a mean-field microkinetic model on rev-vdW-DF2 (worse than guessing on published processes) predicts that plasma-free ALD of Rh metal on Rh(111) by successive pulses of Rh(CH2CHCH2)3, O2 and CH3OH (doses: 10 Pa for 2 s then 100 Pa for 10 s then 100 Pa for 10 s, with 5 s purges) (remark: this model missed its lab check; depends on steps whose barriers are unknown; the model has no sink for the precursor's carbon, so any that stays limits growth; no sign that the precursor is stable; rests on which adsorbates are assumed to crowd each other; the precursor may go on decomposing, so the real window may end far lower; the film may be impure) has an upper bound of the ALD temperature window, 50–400 °C scan of 400 °C.
a mean-field microkinetic model on r2SCAN+rVV10//rev-vdW-DF2 (worse than guessing on published processes) gives thermal ALD cycle Ru(EtCp)2/purge/N2H4/purge for Ru growth on Ru(0001) (doses: 10 Pa for 2 s then 100 Pa for 10 s, with 5 s purges) (remark: this model missed its lab check; the model has no sink for the precursor's carbon, so any that stays limits growth; no sign that the precursor is stable) an upper bound of the ALD temperature window, 50–400 °C scan of 400 °C.